## triclinic Fe2InSnO6 (space group P1), 119Sn nuclear gamma resonance (NGR) spectrum
r²SCAN results
isomer shift (IS) at the Sn site relative to CaSnO3 or SnO2: 0.27 mm/s
Sn quadrupole splitting: -0.23 mm/s
main component V_zz of the EFG tensor at Sn: 2.46 ×10²¹ V/m²
EFG asymmetry parameter η at the Sn site: 0.95

## tetragonal Zr2Cu2SnSiAs2 (space group P-4m2), 119Sn nuclear gamma resonance (NGR) spectrum
r²SCAN results
isomer shift (IS) at the Sn site relative to CaSnO3 or SnO2: 1.71 mm/s
Sn quadrupole splitting: 1.62 mm/s
main component V_zz of the EFG tensor at Sn: -19.6 ×10²¹ V/m²
EFG asymmetry parameter η at the Sn site: 0.00